Q: What does harmonic transition-state theory on optB88-vdW//rev-vdW-DF2 give for the reaction Ir(EtCp)(cod)* + O* → Ir(cyclo[C(CHCH3)CHCHCHCH])(cod)* + OH* on Ir(111) precovered with 5.0 O per nm² (1.61 nm² cell, cod: 1,5-cyclooctadiene) (remark: the same calculation in rev-vdW-DF2 missed its lab check on clean surfaces' barriers; may be too fast, as any rise to the separated fragments isn't counted)?
A: The log10(k_f/s⁻¹) at 200 °C, per site at unit coverages is 4.0, the log10(k_f/s⁻¹) at 300 °C, per site at unit coverages is 5.6 and the log10(k_f/s⁻¹) at 400 °C, per site at unit coverages is 6.8.